DFT results

compound & system & functional & remark & binding energy of the Cu 2p3/2 photoemission line (zero at the Fermi level, calibrated using one measured line) [eV] & E_B(Cu 2p3/2) − E_B(substrate Cu 2p3/2) [eV] \\
\hline
bare Cu(111) & surface Cu atom (bonded to 9 Cu, and to C and W of the adsorbate; 0.2 Å above the adsorbate-free surface's top heavy atom; one of 2 alike) beside the adsorbed product of the step W(CO)5* → W(CO)4* + CO* (earlier: W(CO)6 dissociates at its bond to CO), coverage 1.14 per nm² & RPBE ΔSCF on r²SCAN+rVV10 geometries & its lab check passed, but had no case like this; the product may have lower forms & 932.60 & -0.21 \\